Task: estimate the a search for the first decomposition (r2SCAN+U), in part estimated by learned potentials result for Rb2NaMnO4 (space group P21/m, No. 11).
Answer: O2 release energy 5.27 eV per molecule and mass loss as O2 in the first decomposition step 3.8 %

Q: What does r2SCAN meta-GGA give for SrAg3O4 (space group Pm-3n, No. 223)?
A: The O2 release energy is 1.12 eV per molecule and the mass loss as O2 in the first decomposition step is 6.7 %.

Task: estimate the r2SCAN+U result for SrLaFe2O6 (space group P321, No. 150).
Answer: O2 release energy 1.44 eV per molecule and mass loss as O2 in the first decomposition step 1.8 %

Q: What does r2SCAN meta-GGA give for Na3BiCdO5 (space group P-1, No. 2) (remark: the crystal is unstable)?
A: The O2 release energy is 2.47 eV per molecule.

Q: What does r2SCAN meta-GGA give for Ra3PbO5 (space group I4/mcm, No. 140) (remark: the crystal is unstable)?
A: The O2 release energy is 2.34 eV per molecule.

Task: estimate the r2SCAN meta-GGA result for Rb2O2 (space group Immm, No. 71).
Answer: O2 release energy 2.64 eV per molecule and mass loss as O2 in the first decomposition step 7.9 %

Task: estimate the r2SCAN+U result for Rb3CrO4 (space group P21) (remark: the crystal is unstable).
Answer: O2 release energy 6.57 eV per molecule

Q: What does r2SCAN meta-GGA give for Sr2ReO5 (space group C2/m) (remark: the crystal is unstable)?
A: The O2 release energy is 5.17 eV per molecule.

Task: estimate the r2SCAN meta-GGA result for K2RhO3 (space group Cmcm, No. 63) (remark: the crystal is unstable).
Answer: O2 release energy -2.00 eV per molecule

Task: estimate the r2SCAN meta-GGA result for Ba2ScPaO6 (space group Fm-3m).
Answer: O2 release energy 11.91 eV per molecule and mass loss as O2 in the first decomposition step 11.1 %

Task: estimate the r2SCAN meta-GGA result for KAuO2 (space group Pmmm, No. 47).
Answer: O2 release energy 1.53 eV per molecule and mass loss as O2 in the first decomposition step 6.0 %

Task: estimate the r2SCAN+rVV10 result for cubic double perovskite Ba2LuBiO6.
Answer: O2 release energy 4.32 eV per molecule and mass loss as O2 in the first decomposition step 2.1 %

Task: estimate the r2SCAN meta-GGA result for RaPtO3 (space group P63mc).
Answer: O2 release energy 2.67 eV per molecule and mass loss as O2 in the first decomposition step 2.6 %

Q: What does r2SCAN meta-GGA give for Rb5TlO4 (space group Cmc21, No. 36) (remark: the crystal is unstable)?
A: The O2 release energy is 4.05 eV per molecule.

Task: estimate the r2SCAN meta-GGA result for MgAc2ZrO6 (space group C2/m, No. 12).
Answer: O2 release energy 11.80 eV per molecule and mass loss as O2 in the first decomposition step 8.2 %

Q: What does r2SCAN meta-GGA give for Na3CaBiO5 (space group P-1) (remark: the crystal is unstable)?
A: The O2 release energy is 2.42 eV per molecule.

Q: What does r2SCAN+U give for Sr2FeTaO6 (space group I4/m) (species: O2)?
A: The O2 release energy is 6.65 eV per molecule and the mass loss as O2 in the first decomposition step is 4.7 %.

Task: estimate the r2SCAN meta-GGA result for Eu3AuO6 (space group P-1, No. 2).
Answer: O2 release energy 1.56 eV per molecule and mass loss as O2 in the first decomposition step 3.2 %

Task: estimate the r2SCAN meta-GGA result for Ba3Ag2O5 (space group Immm) (remark: the crystal is unstable).
Answer: O2 release energy 1.10 eV per molecule

Task: estimate the r2SCAN meta-GGA result for KLi3PbO4 (space group P-1, No. 2).
Answer: O2 release energy 2.48 eV per molecule and mass loss as O2 in the first decomposition step 2.2 %

Q: What does r2SCAN meta-GGA give for CrVO4-type TlPO4?
A: The O2 release energy is 0.57 eV per molecule and the mass loss as O2 in the first decomposition step is 2.7 %.

Task: estimate the r2SCAN meta-GGA result for PtCrO4 (space group I41md, No. 109) (species: O2).
Answer: O2 release energy 1.66 eV per molecule and mass loss as O2 in the first decomposition step 3.4 %

Task: estimate the r2SCAN meta-GGA result for 4H-BaRhO3 (space group P63/mmc) (remark: the crystal is unstable).
Answer: O2 release energy 1.84 eV per molecule

Task: estimate the r2SCAN meta-GGA result for double perovskite Ba2ScTaO6 (space group Fm-3m, No. 225).
Answer: O2 release energy 11.15 eV per molecule and mass loss as O2 in the first decomposition step 7.4 %

Q: What does r2SCAN+U give for Li2LaNiO4 (space group I-42m, No. 121) (remark: the crystal is unstable)?
A: The O2 release energy is -1.83 eV per molecule.

Task: estimate the r2SCAN meta-GGA result for RaBa2(O2)3 (space group I4/mmm, No. 139) (remark: the crystal is unstable).
Answer: O2 release energy 1.43 eV per molecule

Task: estimate the r2SCAN+U result for Cs2NiO3 (space group P-1, No. 2) (species: O2).
Answer: O2 release energy 1.44 eV per molecule and mass loss as O2 in the first decomposition step 1.4 %

Q: What does r2SCAN meta-GGA give for Ba2LaPuO6 (space group P21/c, No. 14)?
A: The O2 release energy is 6.17 eV per molecule and the mass loss as O2 in the first decomposition step is 1.1 %.

Q: What does r2SCAN+U give for LiNiO2 (space group C2/m) (remark: the crystal is unstable)?
A: The O2 release energy is 2.02 eV per molecule.

Q: What does r2SCAN meta-GGA give for CsTlO2 (space group R-3m, No. 166) (remark: the crystal is unstable)?
A: The O2 release energy is 1.76 eV per molecule.

Q: What does r2SCAN meta-GGA give for Ba2IrNbO6 (space group Fm-3m, No. 225)?
A: The O2 release energy is 3.39 eV per molecule and the mass loss as O2 in the first decomposition step is 1.2 %.

Q: What does r2SCAN+rVV10 give for MnSnO4 (space group P2/c, No. 13) (species: O2)?
A: The O2 release energy is 3.56 eV per molecule and the mass loss as O2 in the first decomposition step is 2.7 %.